Computed values

Calculations on N replacing O in A-type lanthanum(III) oxide (net spin 1 μB at charge +2 and 0 μB at charge +1) with DFT-HSE06 (remark: one charge is never the lowest (negative U); such barriers missed their lab check, and real ones can be far lower) yield a classical capture barrier from the configuration-coordinate curves (electron capture at charge +2) of 0.96 eV and a Marcus capture barrier (electron capture at charge +2) of 0.72 eV.
With r²SCAN+rVV10, we obtain for a surface Al atom (bonded to 3 O, and to Cl of the adsorbate; 1.7 Å below the adsorbate-free surface's top heavy atom) beside reacted SiMe3Cl (split into C3H9Si (on O) and Cl (on Al)) on hydroxyl-covered α-Al2O3(0001) bearing 5.1 bridging and 5.1 terminal OH per nm² (coverage 0.73 per nm²) (remark: other products may be lower) a shortest bond length Al-O of 1.73 Å, a longest bond length Al-O of 1.82 Å and a bond length Al-Cl (to the adsorbate) of 2.13 Å.
Calculations on the surface reaction CH3NH_ads → CH3N_ads + H_ads on tetragonal MoSi2(110) terminated by both Mo and Si atoms with harmonic transition-state theory on optB88-vdW//rev-vdW-DF2 (remark: the same calculation in rev-vdW-DF2 missed its lab check on barriers) yield a log10 of the forward rate constant in s⁻¹ (200 °C) of 3.9, a log10 of the forward rate constant in s⁻¹ (300 °C) of 5.6, a log10 of the forward rate constant in s⁻¹ (400 °C) of 6.8 and a log10 of the backward rate constant in s⁻¹ (300 °C, per site at unit coverages) of -0.6.
Calculations on a Zn atom (bonded to 4 O; 3.67 Å from the defect) at interstitial H (charge -1; as H on metal; nearest metals Zn at 1.7 Å, Zn at 1.7 Å, Ga at 2.6 Å, Ga at 3.0 Å and Zn at 3.6 Å) in amorphous multicomponent oxide with In, Ga and Zn cations in a mole ratio of 1:3:2 with HSE06 on r²SCAN geometries (remark: such values missed their lab check; a learned potential made the glass; usually not the lowest form at this charge) yield a quadrupole coupling C_Q of ⁶⁷Zn of 25.0 MHz.
Calculations on Mn diffusion along the Σ17 (410)[001] symmetric tilt grain boundary in fcc Cu with DFT-PBEsol (remark: the same calculation in r2SCAN missed its lab check) yield an activation energy including any defect formation (along [1-40]) of 1.85 eV.
With DFT-r2SCAN, we obtain for Hf_i in amorphous Ta50C25N25 (relaxed from the largest voids, mean over sites) (remark: this method missed its lab check; a learned potential made the glass; some hops end in hardly any well; single hops understate the barrier to diffusion) a barrier of the easiest single hop of 2.59 eV and a solution energy at the easiest hop's saddle (against bulk Hf) of 1.57 eV.
Calculations on the reaction ZrF4* + AlH3* → AlH3F* + ZrF3* on Al-terminated D023-ZrAl3(110) with RPBE//rev-vdW-DF2 yield an activation barrier from the separately adsorbed reactants of 1.25 eV.
With TASK, we obtain for an O vacancy with added H near the interface of SiO2 on Si0.75Ge0.25(001) strained to Si (1.8 Å into the amorphous SiO2 from interface 1) (remark: one site in one model; shallow levels aren't counted; its depth differs with its charge) a stable charge with the Fermi level at the VBM of Si0.75Ge0.25 of 1 e and a stable charge with the Fermi level at the CBM of Si0.75Ge0.25 of -1 e.